First-principles data

Hf2ZrC2N in C2/m by LAK (remark: doubtful: it includes the strain energy of another functional's geometry) → formation energy referenced to the C2/m phases of Hf2ZrN3 and Hf2ZrC3 -79.12 meV per atom
MoTiN2 in P-6m2 by PBEsol → heat of formation -1.2 eV/atom